{"formula": "ordered Si0.5Ge0.5", "sg": "I-4m2", "case": "uniaxially strained by +3% along [110]", "xc": "PBEsol", "⟨ε⊥⟩ [%]": -0.773}
{"formula": "GeCr3MnO7", "sg": "P63", "xc": "PBE+U", "a [Å]": 7.905, "cell parameter along the c axis [Å]": 4.988}